Relaxed structures from a DFT study of N2H4 adsorbed on Ru(10-15) precovered with 1.2 chd per nm²

They can include metastable forms and reference structures, such as a clean host or a free molecule. Learned potentials proposed many of the starting structures, and made any amorphous part.

A slab (C12H20N2Ru100), relaxed in rev-vdW-DF2 with the first 50 atoms held:
134
Lattice="14.2115 0 0 -6.4626 11.9131 0 0 0 25" pbc="T T F"
Ru 7.378 0.919 6
Ru 6.086 3.301 6
Ru 4.793 5.684 6
Ru 3.501 8.067 6
Ru 2.208 10.449 6
Ru 0.273 0.148 6.134
Ru -1.02 2.53 6.134
Ru -2.312 4.913 6.134
Ru -3.605 7.296 6.134
Ru -4.897 9.678 6.134
Ru 4.793 1.058 6.803
Ru 3.501 3.441 6.803
Ru 2.208 5.824 6.803
Ru 0.916 8.206 6.803
Ru -0.377 10.589 6.803
Ru 11.899 0.287 6.937
Ru 10.607 2.67 6.937
Ru 9.314 5.053 6.937
Ru 8.022 7.435 6.937
Ru 6.729 9.818 6.937
Ru 2.208 1.198 7.607
Ru 0.916 3.581 7.607
Ru -0.377 5.963 7.607
Ru -1.669 8.346 7.607
Ru -2.962 10.729 7.607
Ru 9.314 0.427 7.741
Ru 8.022 2.81 7.741
Ru 6.729 5.192 7.741
Ru 5.437 7.575 7.741
Ru 4.144 9.957 7.741
Ru -0.377 1.338 8.411
Ru -1.669 3.72 8.411
Ru -2.962 6.103 8.411
Ru -4.254 8.485 8.411
Ru -5.547 10.868 8.411
Ru 6.729 0.567 8.544
Ru 5.437 2.949 8.544
Ru 4.144 5.332 8.544
Ru 2.852 7.714 8.544
Ru 1.559 10.097 8.544
Ru 11.25 1.477 9.214
Ru 9.957 3.86 9.214
Ru 8.665 6.242 9.214
Ru 7.372 8.625 9.214
Ru 6.08 11.008 9.214
Ru 4.144 0.706 9.348
Ru 2.852 3.089 9.348
Ru 1.559 5.471 9.348
Ru 0.267 7.854 9.348
Ru -1.026 10.237 9.348
Ru 8.669 1.623 10.006
Ru 7.38 4.005 10.005
Ru 6.088 6.386 10.016
Ru 4.79 8.763 10.014
Ru 3.498 11.154 10.014
Ru 1.571 0.852 10.127
Ru 0.273 3.236 10.128
Ru -1.013 5.611 10.126
Ru -2.309 7.999 10.112
Ru -3.596 10.382 10.12
Ru 6.084 1.759 10.795
Ru 4.786 4.14 10.797
Ru 3.504 6.525 10.777
Ru 2.207 8.911 10.784
Ru 0.91 11.288 10.795
Ru 13.172 0.987 10.924
Ru 9.301 8.126 10.943
Ru 8.001 10.51 10.941
Ru 11.878 3.366 10.961
Ru 10.595 5.744 10.951
Ru 2.182 4.264 11.649
Ru 0.894 6.65 11.622
Ru -0.399 9.041 11.645
Ru 10.579 1.112 11.715
Ru 3.477 1.892 11.656
Ru 9.295 3.497 11.71
Ru 7.99 5.881 11.721
Ru 6.7 8.262 11.734
Ru 5.396 10.643 11.723
Ru -1.689 11.41 11.652
Ru 0.895 2.006 12.333
Ru -0.41 4.431 12.335
Ru -1.663 6.802 12.312
Ru -2.988 9.185 12.322
Ru -4.267 11.534 12.323
Ru 7.97 1.24 12.474
Ru 6.676 3.623 12.475
Ru 5.374 6.007 12.48
Ru 4.114 8.397 12.458
Ru 2.795 10.769 12.478
Ru 10.028 7.012 13.139
Ru 8.72 9.341 13.084
Ru 7.401 11.696 13.114
Ru 5.482 1.434 13.231
Ru 12.61 2.174 13.153
Ru 4.209 3.807 13.24
Ru 11.288 4.622 13.169
Ru 0.311 10.985 13.239
Ru 2.862 6.173 13.256
Ru 1.56 8.566 13.258
H 1.221 2.348 14.405
H 8.5 4.228 14.42
C 6.502 11.794 15.113
C 12.474 1.244 15.184
C -0.835 2.35 15.213
C 10.508 4.388 15.218
C -3.36 6.867 15.193
C 9.438 7.075 15.224
H 3.248 8.747 15.206
H 5.773 10.98 15.174
C 7.902 11.541 15.241
C -2.834 5.512 15.253
N 2.354 8.24 15.296
H 11.414 1.386 15.422
C 0.661 2.122 15.361
C 9.002 4.544 15.357
H 7.507 6.117 15.357
N 2.671 6.809 15.356
H -2.669 7.696 15.369
H -1.786 5.39 15.546
H 9.107 8.086 15.509
H 8.192 10.517 15.52
H 2.098 0.513 15.589
H -1.207 3.288 15.629
H 10.907 3.44 15.582
C 8.536 5.964 15.722
H 1.828 6.325 15.687
C 1.038 0.71 15.822
H 3.444 6.621 16.009
H 1.085 2.871 16.055
H 8.645 3.832 16.122
H 1.865 8.558 16.145
H 8.5 6.056 16.827
H 0.94 0.665 16.927

A slab (C12H20N2Ru100), relaxed in rev-vdW-DF2 with the first 50 atoms held:
134
Lattice="14.2115 0 0 -6.4626 11.9131 0 0 0 25" pbc="T T F"
Ru 7.378 0.919 6
Ru 6.086 3.301 6
Ru 4.793 5.684 6
Ru 3.501 8.067 6
Ru 2.208 10.449 6
Ru 0.273 0.148 6.134
Ru -1.02 2.53 6.134
Ru -2.312 4.913 6.134
Ru -3.605 7.296 6.134
Ru -4.897 9.678 6.134
Ru 4.793 1.058 6.803
Ru 3.501 3.441 6.803
Ru 2.208 5.824 6.803
Ru 0.916 8.206 6.803
Ru -0.377 10.589 6.803
Ru 11.899 0.287 6.937
Ru 10.607 2.67 6.937
Ru 9.314 5.053 6.937
Ru 8.022 7.435 6.937
Ru 6.729 9.818 6.937
Ru 2.208 1.198 7.607
Ru 0.916 3.581 7.607
Ru -0.377 5.963 7.607
Ru -1.669 8.346 7.607
Ru -2.962 10.729 7.607
Ru 9.314 0.427 7.741
Ru 8.022 2.81 7.741
Ru 6.729 5.192 7.741
Ru 5.437 7.575 7.741
Ru 4.144 9.957 7.741
Ru -0.377 1.338 8.411
Ru -1.669 3.72 8.411
Ru -2.962 6.103 8.411
Ru -4.254 8.485 8.411
Ru -5.547 10.868 8.411
Ru 6.729 0.567 8.544
Ru 5.437 2.949 8.544
Ru 4.144 5.332 8.544
Ru 2.852 7.714 8.544
Ru 1.559 10.097 8.544
Ru 11.25 1.477 9.214
Ru 9.957 3.86 9.214
Ru 8.665 6.242 9.214
Ru 7.372 8.625 9.214
Ru 6.08 11.008 9.214
Ru 4.144 0.706 9.348
Ru 2.852 3.089 9.348
Ru 1.559 5.471 9.348
Ru 0.267 7.854 9.348
Ru -1.026 10.237 9.348
Ru 8.669 1.622 10.009
Ru 7.382 4.007 10.01
Ru 6.089 6.383 10.01
Ru 4.792 8.768 10.014
Ru 3.493 11.149 10.01
Ru 1.565 0.854 10.128
Ru 0.28 3.228 10.129
Ru -1.015 5.615 10.113
Ru -2.305 8 10.119
Ru -3.6 10.382 10.127
Ru 6.078 1.756 10.796
Ru 4.789 4.141 10.795
Ru 3.493 6.523 10.794
Ru 2.212 8.909 10.777
Ru 0.917 11.293 10.783
Ru 10.593 5.747 10.945
Ru 9.295 8.129 10.943
Ru 8.002 10.514 10.924
Ru 13.168 0.98 10.961
Ru 11.886 3.363 10.95
Ru 2.184 4.276 11.65
Ru 0.898 6.655 11.643
Ru -0.4 9.029 11.627
Ru -1.692 11.422 11.646
Ru 10.581 1.109 11.714
Ru 3.473 1.878 11.657
Ru 9.283 3.494 11.721
Ru 8 5.882 11.731
Ru 6.691 8.267 11.72
Ru 5.404 10.644 11.717
Ru 0.878 2.044 12.335
Ru -0.38 4.416 12.315
Ru -1.69 6.806 12.321
Ru -2.97 9.15 12.325
Ru -4.277 11.539 12.333
Ru 7.964 1.24 12.477
Ru 6.675 3.628 12.475
Ru 5.385 6.004 12.475
Ru 4.078 8.386 12.48
Ru 2.817 10.774 12.459
Ru 11.314 4.627 13.137
Ru 10.017 6.963 13.086
Ru 8.693 9.315 13.118
Ru 5.483 1.46 13.238
Ru 12.571 2.237 13.167
Ru 4.187 3.812 13.231
Ru 2.915 6.184 13.241
Ru 7.436 11.704 13.151
Ru 1.579 8.559 13.26
Ru 0.262 10.954 13.256
H 9.783 1.819 14.432
H -3.95 11.884 14.397
C 7.776 9.438 15.116
C 11.793 2.016 15.218
C -2.101 4.499 15.196
C 10.695 4.692 15.215
H 7.042 8.629 15.181
C 9.174 9.176 15.247
C 7.295 10.805 15.186
C -6.006 11.905 15.206
C -1.561 3.149 15.253
H 8.772 3.716 15.329
N 0.996 10.595 15.312
H 1.908 11.073 15.259
C 10.285 2.158 15.361
H -1.417 5.331 15.381
N 1.263 9.156 15.362
H 6.238 10.954 15.431
C -4.512 11.669 15.355
H -0.511 3.04 15.543
H 10.349 5.7 15.495
H 9.454 8.152 15.534
H 0.094 0.937 15.615
H 12.204 1.075 15.59
H 0.378 8.692 15.599
H -3.088 10.051 15.585
C 9.798 3.576 15.708
C -4.146 10.256 15.823
H 2.379 0.509 16.04
H 9.946 1.458 16.149
H 1.966 8.925 16.078
H 0.488 10.919 16.148
H 9.743 3.677 16.811
H -4.244 10.218 16.928

A slab (C12H20N2Ru100), relaxed in rev-vdW-DF2 with the first 50 atoms held:
134
Lattice="14.2115 0 0 -6.4626 11.9131 0 0 0 25" pbc="T T F"
Ru 7.378 0.919 6
Ru 6.086 3.301 6
Ru 4.793 5.684 6
Ru 3.501 8.067 6
Ru 2.208 10.449 6
Ru 0.273 0.148 6.134
Ru -1.02 2.53 6.134
Ru -2.312 4.913 6.134
Ru -3.605 7.296 6.134
Ru -4.897 9.678 6.134
Ru 4.793 1.058 6.803
Ru 3.501 3.441 6.803
Ru 2.208 5.824 6.803
Ru 0.916 8.206 6.803
Ru -0.377 10.589 6.803
Ru 11.899 0.287 6.937
Ru 10.607 2.67 6.937
Ru 9.314 5.053 6.937
Ru 8.022 7.435 6.937
Ru 6.729 9.818 6.937
Ru 2.208 1.198 7.607
Ru 0.916 3.581 7.607
Ru -0.377 5.963 7.607
Ru -1.669 8.346 7.607
Ru -2.962 10.729 7.607
Ru 9.314 0.427 7.741
Ru 8.022 2.81 7.741
Ru 6.729 5.192 7.741
Ru 5.437 7.575 7.741
Ru 4.144 9.957 7.741
Ru -0.377 1.338 8.411
Ru -1.669 3.72 8.411
Ru -2.962 6.103 8.411
Ru -4.254 8.485 8.411
Ru -5.547 10.868 8.411
Ru 6.729 0.567 8.544
Ru 5.437 2.949 8.544
Ru 4.144 5.332 8.544
Ru 2.852 7.714 8.544
Ru 1.559 10.097 8.544
Ru 11.25 1.477 9.214
Ru 9.957 3.86 9.214
Ru 8.665 6.242 9.214
Ru 7.372 8.625 9.214
Ru 6.08 11.008 9.214
Ru 4.144 0.706 9.348
Ru 2.852 3.089 9.348
Ru 1.559 5.471 9.348
Ru 0.267 7.854 9.348
Ru -1.026 10.237 9.348
Ru 8.675 1.624 10.012
Ru 7.381 4 10.011
Ru 6.084 6.386 10.011
Ru 4.785 8.768 10.01
Ru 3.5 11.151 10.008
Ru 1.572 0.845 10.128
Ru 0.277 3.231 10.112
Ru -1.012 5.617 10.121
Ru -2.308 8.001 10.127
Ru -3.608 10.384 10.128
Ru 6.082 1.756 10.795
Ru 4.787 4.14 10.794
Ru 3.504 6.522 10.787
Ru 2.202 8.906 10.794
Ru 0.91 11.288 10.797
Ru 11.887 3.364 10.945
Ru 10.586 5.746 10.941
Ru 9.294 8.133 10.924
Ru 13.178 0.981 10.95
Ru 7.994 10.511 10.963
Ru 3.477 1.889 11.647
Ru 2.191 4.274 11.646
Ru 0.896 6.653 11.63
Ru 10.579 1.121 11.718
Ru 9.29 3.498 11.733
Ru 7.985 5.885 11.72
Ru 6.697 8.261 11.713
Ru -0.395 9.026 11.655
Ru 5.41 10.64 11.713
Ru -1.704 11.41 11.657
Ru 0.914 2.033 12.313
Ru -0.397 4.431 12.322
Ru -1.689 6.766 12.325
Ru -2.984 9.152 12.334
Ru -4.296 11.574 12.337
Ru 7.969 1.24 12.475
Ru 6.678 3.618 12.474
Ru 5.37 5.999 12.479
Ru 4.089 8.38 12.476
Ru 2.787 10.756 12.479
Ru 12.611 2.251 13.136
Ru 11.307 4.58 13.086
Ru 9.978 6.931 13.122
Ru 8.723 9.322 13.15
Ru 5.481 1.427 13.232
Ru 4.208 3.793 13.24
Ru 0.306 10.986 13.237
Ru 7.398 11.773 13.168
Ru 2.902 6.153 13.269
Ru 1.593 8.608 13.276
H 4.604 11.386 14.416
H -2.694 9.47 14.455
H 0.255 6.899 14.669
H 8.234 6.286 15.127
C 8.982 7.084 15.098
N 1.027 7.445 15.098
C -0.822 2.144 15.196
C 11.974 2.338 15.208
C 8.52 8.456 15.178
C -4.761 9.539 15.219
C 6.607 11.575 15.22
C -0.284 0.794 15.255
H 10.049 1.365 15.324
N 2.129 6.513 15.313
C 10.37 6.794 15.269
H -0.137 2.976 15.38
H 7.462 8.619 15.408
C -3.275 9.277 15.402
C 5.098 11.718 15.351
H 0.766 0.683 15.544
H 11.627 3.348 15.482
H 10.62 5.764 15.559
H -5.114 10.491 15.617
H 7.014 10.635 15.597
C 11.076 1.223 15.701
H -1.896 7.629 15.695
H 2.878 7.025 15.793
H 1.841 5.71 15.889
C -2.959 7.857 15.886
H 0.703 7.866 15.98
H -2.85 10.023 16.098
H 4.747 11.011 16.123
H 11.023 1.322 16.804
H -3.103 7.822 16.986

A slab (C12H20N2Ru100), relaxed in rev-vdW-DF2 with the first 50 atoms held:
134
Lattice="14.2115 0 0 -6.4626 11.9131 0 0 0 25" pbc="T T F"
Ru 7.378 0.919 6
Ru 6.086 3.301 6
Ru 4.793 5.684 6
Ru 3.501 8.067 6
Ru 2.208 10.449 6
Ru 0.273 0.148 6.134
Ru -1.02 2.53 6.134
Ru -2.312 4.913 6.134
Ru -3.605 7.296 6.134
Ru -4.897 9.678 6.134
Ru 4.793 1.058 6.803
Ru 3.501 3.441 6.803
Ru 2.208 5.824 6.803
Ru 0.916 8.206 6.803
Ru -0.377 10.589 6.803
Ru 11.899 0.287 6.937
Ru 10.607 2.67 6.937
Ru 9.314 5.053 6.937
Ru 8.022 7.435 6.937
Ru 6.729 9.818 6.937
Ru 2.208 1.198 7.607
Ru 0.916 3.581 7.607
Ru -0.377 5.963 7.607
Ru -1.669 8.346 7.607
Ru -2.962 10.729 7.607
Ru 9.314 0.427 7.741
Ru 8.022 2.81 7.741
Ru 6.729 5.192 7.741
Ru 5.437 7.575 7.741
Ru 4.144 9.957 7.741
Ru -0.377 1.338 8.411
Ru -1.669 3.72 8.411
Ru -2.962 6.103 8.411
Ru -4.254 8.485 8.411
Ru -5.547 10.868 8.411
Ru 6.729 0.567 8.544
Ru 5.437 2.949 8.544
Ru 4.144 5.332 8.544
Ru 2.852 7.714 8.544
Ru 1.559 10.097 8.544
Ru 11.25 1.477 9.214
Ru 9.957 3.86 9.214
Ru 8.665 6.242 9.214
Ru 7.372 8.625 9.214
Ru 6.08 11.008 9.214
Ru 4.144 0.706 9.348
Ru 2.852 3.089 9.348
Ru 1.559 5.471 9.348
Ru 0.267 7.854 9.348
Ru -1.026 10.237 9.348
Ru 8.672 1.623 10.009
Ru 7.378 4.002 10.003
Ru 6.086 6.389 10.015
Ru 4.796 8.768 10.038
Ru 3.499 11.155 10.02
Ru 1.57 0.853 10.113
Ru 0.278 3.231 10.123
Ru -1.017 5.611 10.115
Ru -2.309 8.005 10.121
Ru -3.599 10.378 10.122
Ru 6.079 1.76 10.795
Ru 4.784 4.144 10.79
Ru 3.495 6.517 10.779
Ru 2.198 8.908 10.778
Ru 0.914 11.289 10.789
Ru 13.181 0.969 10.949
Ru 11.881 3.37 10.937
Ru 10.596 5.752 10.948
Ru 9.305 8.119 10.946
Ru 7.999 10.524 10.938
Ru 2.173 4.271 11.643
Ru 0.883 6.645 11.605
Ru -0.391 9.028 11.643
Ru 10.583 1.116 11.735
Ru 3.476 1.891 11.657
Ru 9.289 3.499 11.717
Ru 7.995 5.879 11.718
Ru 6.707 8.258 11.736
Ru 5.408 10.647 11.729
Ru -1.696 11.413 11.655
Ru 0.865 2.013 12.347
Ru -0.392 4.398 12.327
Ru -1.669 6.808 12.313
Ru -2.998 9.18 12.338
Ru -4.293 11.552 12.336
Ru 7.971 1.247 12.473
Ru 6.679 3.624 12.471
Ru 5.406 5.997 12.466
Ru 4.076 8.383 12.491
Ru 2.808 10.796 12.475
Ru 12.576 2.21 13.082
Ru 11.324 4.59 13.141
Ru 8.704 9.341 13.076
Ru 7.436 11.736 13.127
Ru 5.487 1.435 13.231
Ru 4.203 3.798 13.223
Ru 10.036 6.983 13.162
Ru 0.302 10.98 13.224
Ru 2.883 6.135 13.312
Ru 1.509 8.603 13.308
H 8.039 5.189 14.5
H 4.549 8.392 14.523
H 5.506 11.022 14.73
H 6.86 9.224 14.97
N 6.494 11.186 14.982
C 10.929 4.157 15.227
C -2.586 5.402 15.194
C -3.338 6.649 15.243
C 9.453 6.647 15.246
H 8.983 3.22 15.296
C 2.1 6.489 15.345
H 0.145 7.46 15.33
C 1.223 7.641 15.274
H -1.512 5.444 15.395
C 8.651 5.366 15.407
C 3.515 6.64 15.376
H 11.524 3.278 15.518
H -2.796 7.563 15.499
C 4.119 8.025 15.509
C 1.744 8.959 15.456
H 1.653 5.516 15.578
H 8.967 7.561 15.608
H 12.955 0.025 15.679
C 9.492 4.109 15.706
N 6.956 9.978 15.676
H 4.109 5.813 15.773
H 1.041 9.728 15.798
H 3.544 10.096 15.829
H 7.973 10.106 15.786
C 3.142 9.088 16.023
H 7.917 5.512 16.22
H 5.013 7.986 16.154
H 9.536 3.965 16.804
H 3.067 8.987 17.124
